MACE-MPA-0 (machine-learned potential) gives EuCaMn4P4 (P2/m) a formation enthalpy of -0.71 eV per atom.

DFT-PBEsol gives ZrTiC2 (Pmmn) a formation enthalpy of -0.74 eV per atom.

RPBE predicts that ScBN2 (R3m) (remark: doubtful: it includes the strain energy of another functional's geometry) has a formation enthalpy of -0.49 eV per atom.

PET-MAD-S 1.6 (machine-learned potential) predicts that PbSi7C8 (P3m1) has a formation enthalpy of 0.01 eV per atom.